Computed values

1. amorphous Ga-Zn oxide (Ga:Zn = 1:5), O atom (bonded to 4 Zn at 1.93 to 2.04 Å), defect-free, quenched sample 5: LAK on r2SCAN geometries (remark: such values missed their lab check; a learned potential made the glass) nuclear quadrupole coupling constant C_Q of ¹⁷O 1.60 MHz
2. wurtzite AlN co-doped with 25% Mg and 25% Hf on the cation sublattice, with the dopants filling adjacent basal planes one after another, mechanically free, Al24Mg12Hf12N48 cell, lowest of the unconstrained pathways found for reversing the polarization of 48 formula units: r2SCAN meta-GGA (remark: not checked against measurements; its saddle is one of uniform reversal) barrier height for polarization switching 53.8 meV per formula unit
3. gas-phase dissociation SbCl3(NHMe2)⁻ → SbCl2(NHMe2)⁻ + Cl: ωB97M-V//ωB97X-D3(BJ) (remark: not checked against measurements) ΔE_diss(0 K) 3.14 eV
4. F at the (11-24)[1-100] symmetric tilt grain boundary in hcp Ru, one solute atom per 0.65 nm²: r2SCAN meta-GGA (remark: only its sign was checked against measurements; the host has moments that may be an artifact) effect of solute on work of separation, per solute atom, Rice-Wang (positive = cohesion-enhancing, negative = embrittling), ground-state solute site on either fracture surface -3.76 eV, change in work of separation per unit area (solute at its most stable site on either fracture surface) -0.93 J/m²
5. the gas-phase dissociative ionization e⁻ + CrCp(CO)(NO) → CrCp(CO) + NO⁺ + 2 e⁻: ωB97M-V//ωB97X-D3(BJ) (remark: not checked against measurements; spin-contaminated) 0 K thermochemical threshold energy 11.11 eV
6. hydroxylated wurtzite ZnO(0001) (5.6 bridging OH/nm²), C atom (in C5H14NOSn; bonded to H, 2 C and Sn) of the adsorbed product of the step O-Sn(iPr)(NMe2)2* + H2O → O-Sn(iPr)(NMe2)(OH)* + HNMe2 (earlier: Sn(iPr)(NMe2)3 binds at O-H and loses NMe2 as HNMe2), surface concentration Γ = 0.92 nm⁻²: r2SCAN ΔSCF on r2SCAN+rVV10 geometries (remark: its lab check passed, but had no case like this; the slab has an unscreened polarization field; the slab's own field lowers the top's lines by roughly 0.2 eV against the substrate's; the product may have lower forms) EB(C 1s) (adsorbate-free surface E_vac = 0, calibrated to one experimental line) 287.70 eV
7. a-GaZnO (Ga:Zn = 1:2), O atom (neighbours Ga at 1.89 Å (which has 3 O), Zn at 1.99 Å (4 O), Zn at 2.03 Å (5 O), Zn at 2.22 Å (4 O); 3.15 Å from the defect) at an O vacancy (charge +1; the missing O was bonded to 2 Ga and 1 Zn; nearest metals Zn at 1.4 Å, Ga at 2.1 Å, Ga at 2.5 Å, Ga at 2.7 Å and Ga at 3.3 Å): HSE06 on r2SCAN geometries (remark: a learned potential made the glass; this form is never the stable one in HSE06) site-projected s spin magnetisation (PAW sphere) 0.006 electrons, p-electron spin moment of the atom within its PAW sphere 0.073 electrons
8. reaction Sc(MeCp)3* → Sc(cyclo[C(CH2)CHCHCHCH])(MeCp)2* + H* on Al/Sc-terminated Al3Sc(111) precovered with 2.5 CH3CH(CH2)CH3 per nm², in-plane cell area 2.03 nm²: RPBE//rev-vdW-DF2 (remark: the surface itself rearranges; the layer rearranges into a higher form than its reference, and a lower one may exist) transition-state destabilisation relative to the clean surface, both energies referenced to the gas (positive = less stable) 1.38 eV
9. 4H-SiC, complex of antisite silicon on the carbon sublattice and fluorine replacing carbon, 4H polytype, charge 0, C1 symmetry, atom: the defect's F, with 1 Si as neighbours: r2SCAN meta-GGA single-atom spring constant k_max along the stiffest direction with all other atoms clamped 25.6 eV/Å², middle eigenvalue of the on-site force-constant matrix with all other atoms held fixed 4.78 eV/Å², smallest eigenvalue of the on-site force-constant matrix with all other atoms held fixed 2.94 eV/Å²
10. SiHCl3* → SiCl3* + H* step on Si-terminated CoSi2(111) at a 1,4-diisopropyl-1,4-diazabutadiene (iPr-dad) precoverage of 0.7 nm⁻², 1.49 nm² cell, iPr-dad: 1,4-diisopropyl-1,4-diazabutadiene: optB88-vdW//rev-vdW-DF2 (remark: the same calculation in rev-vdW-DF2 missed its lab check on clean surfaces' barriers; DFT didn't follow the whole path; the clean surface's cell may differ in width) transition-state destabilisation relative to the clean surface, both energies referenced to the gas (positive = less stable) -0.26 eV
11. TS of the protolysis BCl3(g) + HBr(g) → BBrCl2(g) + HCl(g), singlet pathway: ωB97X-D3(BJ) length of the forming H–Cl bond 1.56 Å, Mayer bond order of the developing hydrogen–chlorine bond 0.45
12. a parallel bilayer of GaSe-type InTe with its upper layer shifted 5/12 of the cell's long diagonal from AbbA AbbA stacking, sites lettered from the bottom, anions in capitals, AbbA BccB is at 1/3: r2SCAN+rVV10 (remark: not checked against measurements) sliding energy measured from the AbbA BccB registry 12.62 meV per unit cell, interlayer distance between facing atomic planes 3.471 Å, change in electrostatic potential from the bottom vacuum to the top vacuum -20.8 mV
13. ordered In0.5Al0.5P in P-4m2, no. 115, silver replacing aluminum: DD-RSH-CAM (remark: a charge may not be stable; a further charge may be stable) most positive thermodynamically stable charge state 2 e
14. a-InGaO (In:Ga = 2:1), O atom (bonded to 3 In and 1 Ga; 2.55 Å from the defect) at an O vacancy (charge 0; the missing O was bonded to 3 In and 1 Ga; nearest metals In at 2.0 Å, In at 2.1 Å, In at 2.1 Å, Ga at 2.3 Å and Ga at 4.0 Å): HSE06 on r2SCAN geometries (remark: such values missed their lab check; a learned potential made the glass; it may ionize in a larger cell) nuclear quadrupole coupling constant C_Q of ¹⁷O 3.00 MHz
15. step MoI4* + SiI3* → MoI3* + SiI4* on the Si-terminated (10-11) facet of hexagonal MoSi2: harmonic transition-state theory on r2SCAN+rVV10//rev-vdW-DF2 (remark: the same calculation in rev-vdW-DF2 missed its lab check on barriers; the surface itself rearranges; an adsorbate has partly split) log10 of the forward reaction rate per site in s⁻¹ at unit coverages and 200 °C -9.3, log10 of the forward reaction rate per site in s⁻¹ at unit coverages and 300 °C -5.4, log10 of the forward reaction rate per site in s⁻¹ at unit coverages and 400 °C -2.7
16. pristine Co(0001), ordered monolayer of the carboxylic acid C19H38O2 (R-COOH → RCOO* + ½ H2, R = octadecyl), molecules packed at 3.81 per nm², 1 to a cell: optB88-vdW on rev-vdW-DF2 geometries (remark: not checked against measurements) energy change per molecule on reaction of the gas with the uncoated surface (negative if energy is released) -3.18 eV
17. octafluorocyclobutane adsorbed on bare hexagonal La2O3(0001), coverage 0.83 per nm², intact: ωB97M-V//r2SCAN+rVV10 (remark: not checked against measurements) ΔE_ads (negative means binding) -0.59 eV
18. amorphous phase of In-Ga-Zn-O with 2:1:2 cation stoichiometry, O atom (bonded to 1 In and 3 Zn; 3.30 Å from the defect) at interstitial H (charge -1; as a hydroxyl; nearest metals Zn at 2.6 Å, In at 2.6 Å, In at 2.9 Å, In at 2.9 Å and In at 3.0 Å): r2SCAN meta-GGA (remark: such values missed their lab check; a learned potential made the glass; it may ionize in a larger cell; metals trap two of the electrons, and in HSE06 such forms are almost never as stable as charge +1) nuclear quadrupole coupling constant C_Q of ¹⁷O 1.49 MHz, quadrupolar asymmetry parameter ηQ 0.18
19. a-GaZnO (Ga:Zn = 1:1), Zn atom (bonded to 4 O; 2.92 Å from the defect) at interstitial H (charge -1; as H on metal; nearest metals Ga at 1.5 Å, Zn at 2.1 Å, Ga at 2.7 Å, Zn at 2.9 Å and Ga at 3.1 Å): r2SCAN meta-GGA (remark: such values missed their lab check; a learned potential made the glass; usually not the lowest form at this charge) ⁶⁷Zn NMR quadrupolar coupling parameter C_Q 20.5 MHz, quadrupolar asymmetry parameter ηQ 0.20
20. amorphous-state HfOF2, ligand transfer F* + SiCl2(CH3)2 → Cl* + SiFCl(CH3)2, which hands Cl to a top Hf atom (originally bonded to 6 F), surface area of 1.39 nm² per cell: r2SCAN+rVV10 (remark: one site of one small amorphous model) Bader charge on the reacting F atom in the transition state -0.82 e, Bader charge on the reacting Hf atom in the transition state 2.87 e, Bader charge on the reacting Si atom in the transition state 2.93 e, Bader charge on the reacting Cl atom in the transition state -0.63 e
21. ZrB2 in P6/mmm, no. 191, silicon replacing boron, element-rich limits at μi = μi(pure element) or where a vacancy formation energy reaches zero, other compounds neglected: PBEsol on r2SCAN geometries (remark: not checked against measurements; may not be converged with the cell's size) Si impurity formation energy in the Zr-rich limit, referenced to bulk Si 0.46 eV, Si impurity formation energy in the B-rich limit, referenced to bulk Si 2.08 eV
22. MoF6 adsorbed on a silicon-terminated Mo3Si(110) slab precovered with 14.8 hydrogen atoms per nm², in-plane cell area 1.35 nm²: r2SCAN+rVV10//rev-vdW-DF2 (remark: the same calculation in rev-vdW-DF2 missed its lab check on clean surfaces) binding energy to the surface (negative if bound) -2.56 eV, E_ads − E_ads(clean surface), positive if weaker 0.02 eV
23. hydroxylated monoclinic HfO2(-111), with 2.3 terminal OH and 2.3 bridging OH per nm², band of the Hf-O stretch of OH bonded to two Hf (one mode per cell) at the reacting site after the step O-H* + MoOCl4 → O-MoOCl3* + HCl, 1.3 nm² cell: rev-vdW-DF2 (remark: other bonds also changed, which the equation doesn't show; the product may have lower forms) ⟨d⟩ of the stretching bonds 2.077 Å
24. β-ZrF4(-111), reaction Zr* + 4 F* + 2 SiH4(g) → Zr vacancy + ZrH2F2(g) + 2 SiH3F(g) at a top Zr atom (originally bonded to 6 F), 1.80 nm² cell: ωB97M-V//r2SCAN+rVV10 (remark: r2SCAN+rVV10 missed its lab check on which materials etch) ΔE_rxn per atom removed (overall reaction) 4.90 eV
25. near-interfacial oxygen vacancy in the Al2O3/In0.5Ga0.5As(110) system, 0.8 Å into the amorphous Al2O3 from interface 2, the lower (110) face of In0.5Ga0.5As against Al2O3, at a site bonded to 2 Al + 1 Ga: HISS (remark: one site in one model; shallow levels aren't counted; includes a wider rearrangement of the stack) thermodynamically stable charge state for all Fermi levels in the In0.5Ga0.5As gap 0.00 e
26. diamond (C), substitutional magnesium atom, spin-polarized, total moment 2 μB at charge state 0 and 1 μB at charge state -1: HSE06 hybrid DFT ΔQ (0/-1) 0.37 amu^½ Å, largest shift in atomic position between the relaxed 0 and -1 charge states 0.06 Å
27. gas-phase protolysis MnCp2 + CH3C(O)OH → Mn(CH3C(O)O)Cp + CpH: ωB97X-D3(BJ) reacting H-O bond distance in reactant 2 0.97 Å, Mayer bond order (MBO) of the reactive H–O bond in the second reactant 0.95
28. a-Al2O3 on a-SiO2, Al atom (bonded to 4 O at 1.71 to 1.83 Å; 3.0 Å from the defect's centre; 5.4 Å into the amorphous Al2O3 from the interface) at an O vacancy (charge 0; 5.2 Å into the amorphous Al2O3 from the interface) in a stack: HSE06 hybrid DFT (remark: one small model of the interface) Al IAO charge (ground state) 1.34 e
29. alpha-Al2O3 in R-3c, no. 167, complex of silicon replacing aluminum and carbon replacing oxygen, charge +1, spin 1, about C1 symmetry, nucleus: Al with 5 O at 1.81 to 1.99 Å and 1 C at 2.18 Å, 2.18 Å from the atom with the most spin: DD-PBE0 on HSE06 geometries e²qQ/h of ²⁷Al 4.46 MHz, ∫(ρ↑ − ρ↓) dV over the atom's Voronoi cell 0.072 electrons
30. Pd2Si in P-62m, no. 189, silicon self-interstitial: r2SCAN meta-GGA (remark: not checked against measurements; the vibrations may not be converged with the k-points; a lower path may exist; the crystal distorts easily, so it may depend on the cell; may be far off, as the crystal is nearly unstable) in-plane attempt frequency ν* (Vineyard), basal plane 58 THz
31. a-InZnO (In:Zn = 2:1), In atom (neighbours O at 2.04, 2.14, 2.16, 2.16 and 2.17 Å; nearest metal Zn at 3.18 Å), melt-quench model no. 6, without defects: LAK ΔSCF on r2SCAN geometries (remark: not checked against measurements; a learned potential made the glass) XPS chemical shift ΔEb of the In 3d level relative to its mean in the defect-free film 0.08 eV
32. ordered Mg0.5Zn0.5Se in P-4m2, no. 115, germanium replacing selenium, chemically ordered alloy, growth conditions giving the lowest formation energy, Δμ(Ge) = 0 eV, Δμ(Se) = -1.66 eV with respect to elemental Ge and Se: r2SCAN+rVV10 with HSE06 band edges (remark: not checked against measurements) energy of formation for net charge +2 with the electron chemical potential at the VBM 1.05 eV, energy of formation for net charge +1 with the electron chemical potential at the VBM 1.70 eV, energy of formation for net charge 0 with the electron chemical potential at the VBM 2.62 eV, energy of formation for net charge -1 with the electron chemical potential at the VBM 4.49 eV, energy of formation for net charge -2 with the electron chemical potential at the VBM 7.46 eV, midgap formation energy 2.62 eV